DFT results

GGA-PBEsol predicts that CaRuCu2 (#160) has a cell volume per atom of 18 Å3/atom.
rev-vdW-DF2 gives SrSeS (Cmcm) a cell volume per atom of 27 Å3/atom.
GGA-PBEsol predicts that CdZnSeTe (#25) (+1% biaxial strain in the (001) plane) has a cell volume per atom of 28 Å3/atom.
MACE-MPA-0 (machine-learned potential) gives MgIn3 (#69) (remark: doubtful) a cell volume per atom of 25 Å3/atom.